Computed values

a regular Si-Si bond near the interface of SiO2 on Si(001) (model 3), 1.6 Å into the Si from interface 1, total charge 0, reaction: Si-Si + H2 → Si-H + H-Si / HISS + transition-state theory with a kT/h prefactor (remark: one path at one site in one model; not checked against measurements) / log10(k_reverse [s⁻¹]) at 125 °C, incl. ZPE -10.0 / log10(k_reverse [s⁻¹]) at 400 °C, incl. ZPE -0.4
threefold-coordinated Ge with two Si and one Ge neighbours and an unpaired dangling bond, near SiO2 on relaxed Si0.75Ge0.25(001), 0.9 Å into the Si0.75Ge0.25 from interface 1, total charge +1, reaction: Ge-H + H on an anion → bare Ge + H2 / HSE06 + transition-state theory with a kT/h prefactor (remark: one path at one site in one model; this method missed its lab check) / log10(k_reverse [s⁻¹]) at 125 °C, incl. ZPE 7.3 / log10(k_reverse [s⁻¹]) at 400 °C, incl. ZPE 9.8
a Si dangling bond (backed by three N) near the interface of Si3N4 on the polar faces of GaN, 5.1 Å into the amorphous Si3N4 from interface 2, the N face, (000-1), of GaN against Si3N4, total charge 0, reaction: Si• + HF → Si-F + H / LC-ωPBE + transition-state theory with a kT/h prefactor (remark: one path at one site in one model; a higher saddle may be missing; more than one step, with one saddle converged; not checked against measurements) / log10(k_reverse [s⁻¹]) at 125 °C, incl. ZPE 2.5 / log10(k_reverse [s⁻¹]) at 400 °C, incl. ZPE 7.0
a regular Si-Si bond near the interface of Si4O5N2 on Si(001), 0.1 Å into the amorphous Si4O5N2 from interface 2, total charge +1, reaction: Si-H-Si → Si-Si + H on a nearby anion / HSE06 + transition-state theory with a kT/h prefactor (remark: one path at one site in one model; an end point may not be fully relaxed; more than one step, with one saddle converged; the products have a lower arrangement; not checked against measurements) / log10(k_reverse [s⁻¹]) at 125 °C, incl. ZPE 2.6 / log10(k_reverse [s⁻¹]) at 400 °C, incl. ZPE 7.0